Calculations on InNi2Ti2 (space group P4/mbm, No. 127) with MACE-MPA-0 (machine-learned potential) yield an elastic tensor component C44 of 51.99 GPa, a Poisson's ratio (Voigt–Reuss–Hill average) of 0.327, a speed of sound (longitudinal, polycrystalline) of 5.028 km/s, a transverse sound velocity vt of the polycrystalline aggregate of 2.549 km/s and a ΘD (elastic) of 343.9 K.
Calculations on Pb4S3 (space group R-3m) with PET-OMat-S (machine-learned potential) yield an elastic tensor component C44 of 18.29 GPa, a Poisson's ratio (Voigt–Reuss–Hill average) of 0.369, a speed of sound (longitudinal, polycrystalline) of 2.576 km/s, a transverse sound velocity vt of the polycrystalline aggregate of 1.173 km/s and a ΘD (elastic) of 129.3 K.
With PET-OMat-S (machine-learned potential), we obtain for K5CsP2 (space group P3m1, No. 156) an elastic tensor component C44 of 5.39 GPa, a Poisson's ratio (Voigt–Reuss–Hill average) of 0.327, a speed of sound (longitudinal, polycrystalline) of 3.050 km/s, a transverse sound velocity vt of the polycrystalline aggregate of 1.546 km/s and a ΘD (elastic) of 153.2 K.
With SevenNet-l3i5 (machine-learned potential), we obtain for Cu5VNb4 (space group P4/mmm, No. 123) an elastic tensor component C44 of 102.0 GPa, a Poisson's ratio (Voigt–Reuss–Hill average) of 0.371, a speed of sound (longitudinal, polycrystalline) of 5.120 km/s, a transverse sound velocity vt of the polycrystalline aggregate of 2.318 km/s and a ΘD (elastic) of 318.6 K.
Calculations on Be3HgS4 (space group P-43m) with PBEsol yield an elastic tensor component C44 of 48.37 GPa, a Poisson's ratio (Voigt–Reuss–Hill average) of 0.299, a speed of sound (longitudinal, polycrystalline) of 5.607 km/s, a transverse sound velocity vt of the polycrystalline aggregate of 3.003 km/s and a ΘD (elastic) of 390.7 K.
With MACE-MPA-0 (machine-learned potential), we obtain for Y3P2 (space group R-3m) an elastic tensor component C44 of 21.34 GPa, a Poisson's ratio (Voigt–Reuss–Hill average) of 0.308, a speed of sound (longitudinal, polycrystalline) of 5.084 km/s, a transverse sound velocity vt of the polycrystalline aggregate of 2.678 km/s and a ΘD (elastic) of 300.5 K.
Calculations on Ta3Mo4 (space group I4/mmm) with PET-OMat-S (machine-learned potential) yield an elastic tensor component C44 of 60.23 GPa, a Poisson's ratio (Voigt–Reuss–Hill average) of 0.349, a speed of sound (longitudinal, polycrystalline) of 5.005 km/s, a transverse sound velocity vt of the polycrystalline aggregate of 2.408 km/s and a ΘD (elastic) of 315.4 K.
With r²SCAN, we obtain for ZnCd2Sc (space group Fm-3m, No. 225) an elastic tensor component C44 of 46.02 GPa, a Poisson's ratio (Voigt–Reuss–Hill average) of 0.349, a speed of sound (longitudinal, polycrystalline) of 3.917 km/s, a transverse sound velocity vt of the polycrystalline aggregate of 1.885 km/s and a ΘD (elastic) of 236.1 K.
With PET-OMat-S (machine-learned potential), we obtain for Sc4Ge2N (space group I4/mmm) an elastic tensor component C44 of 42.75 GPa, a Poisson's ratio (Voigt–Reuss–Hill average) of 0.248, a speed of sound (longitudinal, polycrystalline) of 6.279 km/s, a transverse sound velocity vt of the polycrystalline aggregate of 3.634 km/s and a ΘD (elastic) of 453.7 K.
Calculations on Pb3BaS4 (space group P4/mmm, No. 123) with AM05 (remark: doubtful: the cell is unstable against strain in DFT) yield an elastic tensor component C44 of 15.28 GPa and a Poisson's ratio (Voigt–Reuss–Hill average) of 0.282.
Calculations on BaLaPd2As2 (space group P-3m1) with PET-OMat-S (machine-learned potential) yield an elastic tensor component C44 of 23.45 GPa, a Poisson's ratio (Voigt–Reuss–Hill average) of 0.340, a speed of sound (longitudinal, polycrystalline) of 3.805 km/s, a transverse sound velocity vt of the polycrystalline aggregate of 1.872 km/s and a ΘD (elastic) of 214.6 K.
Calculations on Hg7Se6Te (space group R3m, No. 160) with Stillinger-Weber (force field) yield an elastic tensor component C44 of 16.22 GPa, a Poisson's ratio (Voigt–Reuss–Hill average) of 0.342, a speed of sound (longitudinal, polycrystalline) of 2.969 km/s, a transverse sound velocity vt of the polycrystalline aggregate of 1.456 km/s and a ΘD (elastic) of 158.6 K.